Calculated properties

At the MN12-SX level, the calcium scandium oxide CaSc2O4 in Pnma, No. 62 shows a theoretical smallest direct gap of 5.472 eV.
According to DFT (LDA), Ba2AgLiTe2F2 in P-4m2, No. 115 (+2.25% shear strain between [001] and [100]) has a theoretical smallest direct gap of 1.803 eV.
At the DFT (r2SCAN) level, a sheet of Pb2SeTe shows a theoretical smallest direct gap of 1.239 eV.
At the HSE12 level, GaAl4P4As in R3m, No. 160 shows a theoretical smallest direct gap of 3.048 eV.
At the DFT (LDA) level, C24H10F24N10Rh2 in P-1, No. 2 shows a theoretical smallest direct gap of 2.263 eV.
At the GW (G₀W₀@HSE06) level, ScOF in Pmmn, No. 59 shows a theoretical smallest direct gap of 7.958 eV.
At the DD-PBE0 level, C6H8N8O8 in C2/m, No. 12 shows a theoretical smallest direct gap of 3.058 eV.
According to DFT (r2SCAN), Bi3SbV4O16 in P2 has a theoretical smallest direct gap of 2.156 eV.
At the GW (G₀W₀@PBEsol) level, Mg2GeO4 in Imma, No. 74 shows a theoretical smallest direct gap of 5.715 eV. When Mg2GeO4 (spinel, Fd-3m) is measured, the optical gap is 5.1 eV (film, spectroscopic ellipsometry).
According to LAK, CaSeO3 in P21/c, No. 14 (+1.5% biaxial strain in the (010) plane) has a theoretical smallest direct gap of 5.030 eV.
At the hybrid DFT (HSE06) level, Li2ZnBr2I2 in P1, No. 1 shows a theoretical smallest direct gap of 4.546 eV and a hole conductivity effective mass (directional harmonic mean) of 1.232 m_e.
At the hybrid DFT (HSE06) level, CaLiSeF in P4/nmm, No. 129 shows a theoretical smallest direct gap of 4.039 eV.